Simulation summary

We ran transition-state theory on CCSD(T)//PBE0-D3(BJ) on the gas-phase reaction ZnMe(tBu) → ZnHMe + Me2C=CH2 (remark: not checked against measurements) and found that its log10 of the high-pressure rate constant in s⁻¹ (200 °C) is -8.1, its log10 of the high-pressure rate constant in s⁻¹ (300 °C) is -4.3 and its log10 of the high-pressure rate constant in s⁻¹ (400 °C) is -1.5. We ran transition-state theory on CCSD(T)//PBE0-D3(BJ) on the gas-phase reaction AlMe2(tBu) → AlHMe2 + Me2C=CH2 (remark: not checked against measurements) and found that its log10 of the high-pressure rate constant in s⁻¹ (200 °C) is -2.7, its log10 of the high-pressure rate constant in s⁻¹ (300 °C) is -0.1 and its log10 of the high-pressure rate constant in s⁻¹ (400 °C) is 1.8. When the gas-phase reaction SbH2(OiPr) → SbH + iPrOH is calculated with transition-state theory on CCSD(T)//PBE0-D3(BJ) (remark: not checked against measurements; the products need a change of spin), the log10 of the high-pressure rate constant in s⁻¹ (200 °C) is -7.6, the log10 of the high-pressure rate constant in s⁻¹ (300 °C) is -4.0 and the log10 of the high-pressure rate constant in s⁻¹ (400 °C) is -1.4. We ran transition-state theory on ωB97M-V//PBE0-D3(BJ) on the gas-phase reaction SiH2(NMe2)2 → SiH3(NMe2) + MeN=CH2 (remark: not checked against measurements) and found that its log10 of the high-pressure rate constant in s⁻¹ (200 °C) is -20.0, its log10 of the high-pressure rate constant in s⁻¹ (300 °C) is -14.2 and its log10 of the high-pressure rate constant in s⁻¹ (400 °C) is -10.2. We ran transition-state theory on ωB97M(2)//PBE0-D3(BJ) on the gas-phase reaction AlCl2(NMe2) → AlHCl2 + MeN=CH2 (remark: not checked against measurements; the saddle lies below the separated products) and found that its log10 of the high-pressure rate constant in s⁻¹ (200 °C) is -5.5, its log10 of the high-pressure rate constant in s⁻¹ (300 °C) is -2.2 and its log10 of the high-pressure rate constant in s⁻¹ (400 °C) is 0.2. When the gas-phase reaction La(vinyl)3 → LaH(vinyl)2 + C2H2 is calculated with transition-state theory on r2SCAN-D4//PBE0-D3(BJ) (remark: not checked against measurements; the saddle lies below the separated products), the log10 of the high-pressure rate constant in s⁻¹ (200 °C) is -5.7, the log10 of the high-pressure rate constant in s⁻¹ (300 °C) is -1.7 and the log10 of the high-pressure rate constant in s⁻¹ (400 °C) is 0.8. When the gas-phase reaction SbH2Br → SbH + HBr is calculated with transition-state theory on PBE0-D3(BJ) (remark: not checked against measurements; the products need a change of spin), the log10 of the high-pressure rate constant in s⁻¹ (200 °C) is -8.2, the log10 of the high-pressure rate constant in s⁻¹ (300 °C) is -4.3 and the log10 of the high-pressure rate constant in s⁻¹ (400 °C) is -1.6. When the gas-phase reaction ZnCl(OtBu) → ZnCl(OH) + Me2C=CH2 is calculated with transition-state theory on CCSD(T)//PBE0-D3(BJ) (remark: not checked against measurements), the log10 of the high-pressure rate constant in s⁻¹ (200 °C) is -14.1, the log10 of the high-pressure rate constant in s⁻¹ (300 °C) is -9.2 and the log10 of the high-pressure rate constant in s⁻¹ (400 °C) is -5.7. We ran transition-state theory on ωB97M(2)//PBE0-D3(BJ) on the gas-phase reaction Te(NiPr2)2 → TeH(NiPr2) + iPrN=CMe2 (remark: not checked against measurements) and found that its log10 of the high-pressure rate constant in s⁻¹ (200 °C) is -7.9, its log10 of the high-pressure rate constant in s⁻¹ (300 °C) is -4.2 and its log10 of the high-pressure rate constant in s⁻¹ (400 °C) is -1.5. We ran transition-state theory on CCSD(T)//PBE0-D3(BJ) on the gas-phase reaction InCl2(OEt) → InCl2(OH) + C2H4 (remark: not checked against measurements) and found that its log10 of the high-pressure rate constant in s⁻¹ (200 °C) is -14.5, its log10 of the high-pressure rate constant in s⁻¹ (300 °C) is -9.5 and its log10 of the high-pressure rate constant in s⁻¹ (400 °C) is -6.1. When the gas-phase reaction ZrCl3(NiPr2) → ZrHCl3 + iPrN=CMe2 is calculated with transition-state theory on r2SCAN-D4//PBE0-D3(BJ) (remark: not checked against measurements; the saddle lies below the separated products), the log10 of the high-pressure rate constant in s⁻¹ (200 °C) is -5.0, the log10 of the high-pressure rate constant in s⁻¹ (300 °C) is -1.7 and the log10 of the high-pressure rate constant in s⁻¹ (400 °C) is 0.6. We ran transition-state theory on CCSD(T)//PBE0-D3(BJ) on the gas-phase reaction SnH3(OSiMe3) → SnH2 + SiMe3(OH) (remark: not checked against measurements) and found that its log10 of the high-pressure rate constant in s⁻¹ (200 °C) is -9.8, its log10 of the high-pressure rate constant in s⁻¹ (300 °C) is -5.8 and its log10 of the high-pressure rate constant in s⁻¹ (400 °C) is -3.0. We ran transition-state theory on r2SCAN-D4//PBE0-D3(BJ) on the gas-phase reaction ZrEt(OMe)3 → ZrH(OMe)3 + C2H4 (remark: not checked against measurements) and found that its log10 of the high-pressure rate constant in s⁻¹ (200 °C) is -1.8, its log10 of the high-pressure rate constant in s⁻¹ (300 °C) is 0.7 and its log10 of the high-pressure rate constant in s⁻¹ (400 °C) is 2.5. We ran transition-state theory on PBE0-D3(BJ) on the gas-phase reaction ZrCp2(OiPr)2 → ZrCp2(OH)(OiPr) + propene (remark: not checked against measurements) and found that its log10 of the high-pressure rate constant in s⁻¹ (200 °C) is -14.8, its log10 of the high-pressure rate constant in s⁻¹ (300 °C) is -9.8 and its log10 of the high-pressure rate constant in s⁻¹ (400 °C) is -6.2. We ran transition-state theory on CCSD(T)//ωB97M-V on the gas-phase reaction BH2(OMe) → BH3 + HCHO (remark: not checked against measurements) and found that its log10 of the high-pressure rate constant in s⁻¹ (200 °C) is -12.7, its log10 of the high-pressure rate constant in s⁻¹ (300 °C) is -8.1 and its log10 of the high-pressure rate constant in s⁻¹ (400 °C) is -4.8. We ran transition-state theory on ωB97M-V//PBE0-D3(BJ) on the gas-phase reaction ZnH(OH) → Zn + H2O (remark: not checked against measurements; the program warned about an electronic state) and found that its log10 of the high-pressure rate constant in s⁻¹ (200 °C) is -17.4, its log10 of the high-pressure rate constant in s⁻¹ (300 °C) is -11.9 and its log10 of the high-pressure rate constant in s⁻¹ (400 °C) is -8.0. We ran transition-state theory on r2SCAN-D4//PBE0-D3(BJ) on the gas-phase reaction Hf(nBu)(NMe2)3 → HfH(NMe2)3 + C4H8 (C4H8: 1-butene) (remark: not checked against measurements) and found that its log10 of the high-pressure rate constant in s⁻¹ (200 °C) is -1.4, its log10 of the high-pressure rate constant in s⁻¹ (300 °C) is 1.1 and its log10 of the high-pressure rate constant in s⁻¹ (400 °C) is 2.8. When the gas-phase reaction HfCl3(NEt2) → HfCl3(NHEt) + C2H4 is calculated with transition-state theory on r2SCAN-D4//PBE0-D3(BJ) (remark: not checked against measurements), the log10 of the high-pressure rate constant in s⁻¹ (200 °C) is -20.8, the log10 of the high-pressure rate constant in s⁻¹ (300 °C) is -14.9 and the log10 of the high-pressure rate constant in s⁻¹ (400 °C) is -10.6. When the gas-phase reaction InH2(NEtMe) → InH2(NHMe) + C2H4 is calculated with transition-state theory on ωB97M-V//PBE0-D3(BJ) (remark: not checked against measurements), the log10 of the high-pressure rate constant in s⁻¹ (200 °C) is -17.2, the log10 of the high-pressure rate constant in s⁻¹ (300 °C) is -11.8 and the log10 of the high-pressure rate constant in s⁻¹ (400 °C) is -8.0. We ran transition-state theory on PBE0-D3(BJ) on the gas-phase reaction InMe2(NEt2) → InHMe2 + EtN=CHMe (remark: not checked against measurements) and found that its log10 of the high-pressure rate constant in s⁻¹ (200 °C) is -0.8, its log10 of the high-pressure rate constant in s⁻¹ (300 °C) is 1.7 and its log10 of the high-pressure rate constant in s⁻¹ (400 °C) is 3.5. We ran transition-state theory on ωB97M(2)//PBE0-D3(BJ) on the gas-phase reaction BH2F → BH + HF (remark: not checked against measurements; the saddle lies below the separated products) and found that its log10 of the high-pressure rate constant in s⁻¹ (200 °C) is -39.4, its log10 of the high-pressure rate constant in s⁻¹ (300 °C) is -30.0 and its log10 of the high-pressure rate constant in s⁻¹ (400 °C) is -23.4. When the gas-phase reaction As(OiPr)3 → AsH(OiPr)2 + Me2CO is calculated with transition-state theory on CCSD(T)//PBE0-D3(BJ) (remark: not checked against measurements), the log10 of the high-pressure rate constant in s⁻¹ (200 °C) is -10.4, the log10 of the high-pressure rate constant in s⁻¹ (300 °C) is -6.3 and the log10 of the high-pressure rate constant in s⁻¹ (400 °C) is -3.3. We ran transition-state theory on ωB97M-V//PBE0-D3(BJ) on the gas-phase reaction InH2Me → InH + CH4 (remark: not checked against measurements) and found that its log10 of the high-pressure rate constant in s⁻¹ (200 °C) is -13.9, its log10 of the high-pressure rate constant in s⁻¹ (300 °C) is -9.1 and its log10 of the high-pressure rate constant in s⁻¹ (400 °C) is -5.7. When the gas-phase reaction InH2(SiH3) → InH + SiH4 is calculated with transition-state theory on ωB97M-V//PBE0-D3(BJ) (remark: not checked against measurements), the log10 of the high-pressure rate constant in s⁻¹ (200 °C) is -4.6, the log10 of the high-pressure rate constant in s⁻¹ (300 °C) is -1.7 and the log10 of the high-pressure rate constant in s⁻¹ (400 °C) is 0.3. We ran transition-state theory on PBE0-D3(BJ) on the gas-phase reaction Si(NMe2)4 → SiH(NMe2)3 + MeN=CH2 (remark: not checked against measurements) and found that its log10 of the high-pressure rate constant in s⁻¹ (200 °C) is -23.0, its log10 of the high-pressure rate constant in s⁻¹ (300 °C) is -16.7 and its log10 of the high-pressure rate constant in s⁻¹ (400 °C) is -12.2. We ran transition-state theory on ωB97M(2)//PBE0-D3(BJ) on the gas-phase reaction BCl2(NHtBu) → BCl2(NH2) + Me2C=CH2 (remark: not checked against measurements) and found that its log10 of the high-pressure rate constant in s⁻¹ (200 °C) is -19.2, its log10 of the high-pressure rate constant in s⁻¹ (300 °C) is -13.3 and its log10 of the high-pressure rate constant in s⁻¹ (400 °C) is -9.1. We ran transition-state theory on CCSD(T)//PBE0-D3(BJ) on the gas-phase reaction SiCl3(NEt2) → SiCl3(NHEt) + C2H4 (remark: not checked against measurements) and found that its log10 of the high-pressure rate constant in s⁻¹ (200 °C) is -20.7, its log10 of the high-pressure rate constant in s⁻¹ (300 °C) is -14.6 and its log10 of the high-pressure rate constant in s⁻¹ (400 °C) is -10.4. When the gas-phase reaction InMe2(OMe) → InHMe2 + HCHO is calculated with transition-state theory on r2SCAN-D4//PBE0-D3(BJ) (remark: not checked against measurements; the saddle lies below the separated products), the log10 of the high-pressure rate constant in s⁻¹ (200 °C) is -0.1, the log10 of the high-pressure rate constant in s⁻¹ (300 °C) is 2.2 and the log10 of the high-pressure rate constant in s⁻¹ (400 °C) is 3.8. We ran transition-state theory on CCSD(T)//PBE0-D3(BJ) on the gas-phase reaction P(vinyl)3 → PH(vinyl)2 + C2H2 (remark: not checked against measurements) and found that its log10 of the high-pressure rate constant in s⁻¹ (200 °C) is -19.5, its log10 of the high-pressure rate constant in s⁻¹ (300 °C) is -13.8 and its log10 of the high-pressure rate constant in s⁻¹ (400 °C) is -9.8. We ran transition-state theory on PBE0-D3(BJ) on the gas-phase reaction Bi(OEt)3 → BiH(OEt)2 + MeCHO (remark: not checked against measurements) and found that its log10 of the high-pressure rate constant in s⁻¹ (200 °C) is -3.6, its log10 of the high-pressure rate constant in s⁻¹ (300 °C) is -0.7 and its log10 of the high-pressure rate constant in s⁻¹ (400 °C) is 1.4. When the gas-phase reaction ZnH(iBu) → ZnH2 + Me2C=CH2 is calculated with transition-state theory on ωB97M(2)//PBE0-D3(BJ) (remark: not checked against measurements), the log10 of the high-pressure rate constant in s⁻¹ (200 °C) is -6.0, the log10 of the high-pressure rate constant in s⁻¹ (300 °C) is -2.6 and the log10 of the high-pressure rate constant in s⁻¹ (400 °C) is -0.2. We ran transition-state theory on ωB97M-V//PBE0-D3(BJ) on the gas-phase reaction Mo(NtBu)2(OiPr)2 → Mo(NtBu)2H(OiPr) + Me2CO (remark: not checked against measurements) and found that its log10 of the high-pressure rate constant in s⁻¹ (200 °C) is -2.3, its log10 of the high-pressure rate constant in s⁻¹ (300 °C) is 0.6 and its log10 of the high-pressure rate constant in s⁻¹ (400 °C) is 2.5.